Computed values

Cu6ZnAl5 (Immm) was studied in r²SCAN, where its hyperbolic bandwidth equals 0.00 eV and its ⟨ε_2^inter⟩ (800–2500 nm) equals 33.

Within r²SCAN, LaPt2In5 (Immm, #71) is found to have a hyperbolic bandwidth of 0.00 eV and a ⟨ε_2^inter⟩ (800–2500 nm) of 33.

Hf3Ni2Zn (P4/mmm, #123) was studied in r²SCAN, where its hyperbolic bandwidth equals 0.00 eV and its ⟨ε_2^inter⟩ (800–2500 nm) equals 38.

LaNiRhSnSb (P4/nmm, #129) was studied in r²SCAN, where its hyperbolic bandwidth equals 0.00 eV and its ⟨ε_2^inter⟩ (800–2500 nm) equals 32.